Compound; Symmetry; System; Functional; Result
solid Nb2Sr(dmae)2(C2H6O)2(OEt)10 (C2H6O has SMILES CCO); -; molecular crystal, space group Pbcn, 4 formula units per primitive cell, an ordered model of a disordered crystal; rev-vdW-DF2; "density 1.410 g cm⁻³; shortest lattice parameter 14.543 Å; second-shortest cell length 16.401 Å; lattice constant along the longest cell axis 19.603 Å"
Ni3Al; Pm-3m; nickel atoms randomly occupying aluminum lattice sites, defect site fraction 2.9/100 overall, 12% on Al sites, spin-polarized with FM initial guess; GGA-PBEsol; "density 7.94 g cm⁻³; volume dilatation referred to a perfect lattice of as many sites (uncertain by no less than 0.5 percentage points) -0.4 %"
Al3Sc; Pm-3m; germanium atoms randomly occupying aluminum lattice sites, Al-site fraction 8%, overall site fraction 5.8/100; GGA-PBEsol; "density 3.35 g cm⁻³; volume dilatation referred to a perfect lattice of as many sites (uncertain by no less than 0.5 percentage points) -0.3 %"
Cu; Fm-3m; titanium atoms randomly occupying copper lattice sites, 12.0 defects per 100 lattice sites; GGA-PBEsol; "density 8.60 g cm⁻³; volume dilatation referred to a perfect lattice of as many sites (uncertain by no less than 0.5 percentage points) 5.7 %"
Ta; Im-3m; zinc atoms randomly occupying tantalum lattice sites, 6.0 defects per 100 lattice sites; GGA-PBEsol; "density 16.7 g cm⁻³; volume dilatation referred to a perfect lattice of as many sites (uncertain by no less than 0.5 percentage points) -1.1 %"